1. Tl2MnBr6 (Fm-3m): LDA E_form -0.94 eV atom⁻¹
2. CaCoGa6 (P4/mmm), neutral Ga vacancy (9-fold site), 32-atom cell: OFR2 density of states N(E) averaged over approximately EF ± 0.4 eV 0.469 states/eV per atom
3. Sc3Ir2Zn (P4/mmm), (101) surface, 9.1 Å film: r²SCAN+D3(BJ)-ATM (remark: doubtful) density of states N(E) averaged over approximately EF ± 0.2 eV 0.684 states/eV per atom
4. CsCl-type MnPd, Mn-site Cu, 1 out of 16: r2SCAN density of states N(E) averaged over approximately EF ± 0.4 eV 0.453 states/eV per atom, spin polarisation in the vicinity of the Fermi level -2.37 %, total magnetic moment per cell 4.618 μB, highest spin magnetic moment among all atomic sites 4.280 μB
5. Cd6SeTe5 (C2): HSE06 computed largest Eg near the Fermi energy 0.843 eV, computed energy gap between occupied and unoccupied states 0.843 eV
6. AlB2-type gadolinium diboride(11-20), 4.9 Å thin film: PBEsol average nearest-neighbor distance 2.043 Å, distance between the top and bottom atomic planes of the slab 3.571 Å, closest atom–atom distance 1.694 Å
7. InSbSe (Pm): HSE06+D3 lattice parameter a 6.848 Å, unit-cell edge length b 4.066 Å, c-axis length 7.688 Å, density 5.133 g/cm³, average nearest-neighbor distance 2.698 Å, mean separation ⟨d⟩ between selenium and its 3 closest neighbors 2.643 Å
8. yttrium zirconate (C2/m): r2SCAN computed Eg 4.95 eV